First-principles data

According to DFT-r2SCAN, CsAuF6 in R-3 has an electron mass m* in the basal (ab) plane of 8.2 mₑ and an effective electron mass in the c direction of 17 mₑ.
At the DFT-r2SCAN level, FrY2F7 in Cmmm shows an electron effective mass along a of 0.49 mₑ, an electron m* (∥ b) of 0.54 mₑ and an effective electron mass in the c direction of 0.55 mₑ.
According to DFT-r2SCAN, Rb2BaHgF8 in P2/m has an electron effective mass at 6° from [10−1] of 11 mₑ and an electron m* (∥ b) of 30 mₑ.
According to DFT-r2SCAN, CsAl(SeO4)2 in P-3 has an electron mass m* in the basal (ab) plane of 0.59 mₑ and an effective electron mass in the c direction of 0.85 mₑ.
At the r2SCAN+rVV10 level, C3H11NO7P2Zn in P-1 shows an electron effective mass at 10° from [1−10] of 0.61 mₑ, an electron effective mass at 25° from [10−1] of 0.75 mₑ and an electron effective mass at 13° from [011] of 0.78 mₑ.
According to DFT-r2SCAN, Na3Rh3PuS8 in R-3m has an electron mass m* in the basal (ab) plane of 0.83 mₑ and an effective electron mass in the c direction of 2.5 mₑ.
According to r2SCAN+rVV10, C14H16FN5O3 in P-1 has an electron effective mass at 3° from the a axis of 1.6 mₑ, an electron effective mass at 20° from [1−1−1] of 10 mₑ and an electron effective mass at 12° from the normal to the ac plane of 36 mₑ.
At the r2SCAN+U level, Li4CrGeO6 in C2 shows an electron effective mass at 10° from [101] of 4.3 mₑ, an electron m* (∥ b) of 12 mₑ and an electron effective mass at 9° from [10−1] of 17 mₑ.
At the r2SCAN+rVV10 level, KTlBr2 in P4/mmm shows an electron mass m* in the basal (ab) plane of 0.26 mₑ and an effective electron mass in the c direction of 1.1 mₑ.
At the r2SCAN+rVV10 level, Pb(HF)2(AsF6)2 in P-1 shows an electron effective mass at 7° from [111] of 1.1 mₑ, a m_e* at 31° from the (100) plane normal of 1.7 mₑ and an electron effective mass at 14° from [01−1] of 12 mₑ.
At the DFT-r2SCAN level, CaGdCuSe2S in Cmcm shows an electron effective mass along a of 0.34 mₑ, an electron m* (∥ b) of 1.1 mₑ and an effective electron mass in the c direction of 2.6 mₑ.
At the r2SCAN+rVV10 level, KLiTiSe3 in C2/c shows an electron effective mass at 10° from [10−1] of 1.2 mₑ, an electron effective mass at 12° from [101] of 1.6 mₑ and an electron m* (∥ b) of 19 mₑ.